Computed values

Formula  Symmetry  Case  Method  Remark  Result
VO2  Fm-3m  -  LDA  -  DOS near E$_F$ (about ±0.2 eV) 0.635 states/eV per atom; ⟨v$_F$⟩ 1.530 10⁵ m/s; DOS spin polarization near E$_F$ 99.99 %; max. atomic spin moment m$_s$ 1.056 μ_B
Co$_5$Cu  P$\bar{3}$m1  biaxial ε$_∥$ = +1.6%, (0001) plane  PBE  -  DOS near E$_F$ (about ±0.2 eV) 1.083 states/eV per atom; DOS spin polarization near E$_F$ -70.62 %; max. atomic spin moment m$_s$ 1.681 μ_B; average of the two in-plane principal stresses (tension taken as positive) 6.120 GPa
C$_4$MoNbTa$_2$  Cm  biaxial ε$_∥$ = +1.6%, (001) plane  PBE  -  DOS near E$_F$ (about ±0.2 eV) 0.324 states/eV per atom; ΔE vs. the undeformed cell 10.87 meV per atom; average of the two in-plane principal stresses (tension taken as positive) 10.16 GPa
Fe2CoNiB2  Cm  -  WC  -  DOS near E$_F$ (about ±0.2 eV) 0.876 states/eV per atom; DOS spin polarization near E$_F$ -43.54 %; max. atomic spin moment m$_s$ 2.113 μ_B
CoLi$_6$Sn$_2$  P$\bar{6}$2m  -  LDA  doubtful  DOS near E$_F$ (about ±0.2 eV) 0.634 states/eV per atom
Al$_2$Ga  P$\bar{3}$m1  biaxial ε$_∥$ = -2.4%, (0001) plane  BLYP  -  DOS near E$_F$ (about ±0.2 eV) 0.423 states/eV per atom; ΔE vs. the undeformed cell 1.888 meV per atom
molybdenum phosphide  P$\bar{6}$m2  -  SCAN  -  DOS near E$_F$ (about ±0.2 eV) 0.359 states/eV per atom; ⟨v$_F$⟩ 6.590 10⁵ m/s
N$_5$Ti$_3$Zr$_2$  R$\bar{3}$m  -  r2SCAN  -  DOS near E$_F$ (about ±0.2 eV) 0.397 states/eV per atom
PtNi3Al4  R3  -  AM05  doubtful  DOS near E$_F$ (about ±0.2 eV) 0.255 states/eV per atom
CGaTa$_2$ MAX phase  -  ε_[0001] = -0.5%, uniaxial  PBEsol  -  DOS near E$_F$ (about ±0.2 eV) 0.393 states/eV per atom
AlCu$_2$Sb  Pmn2$_1$  ε_[001] = +3%, uniaxial  PBE  -  DOS near E$_F$ (about ±0.2 eV) 0.335 states/eV per atom; ΔE vs. the undeformed cell 4.349 meV per atom; uniaxial normal stress (compression negative) 2.624 GPa
indium  Im$\bar{3}$m  -  PBEsol  -  DOS near E$_F$ (about ±0.2 eV) 0.488 states/eV per atom; ⟨v$_F$⟩ 13.73 10⁵ m/s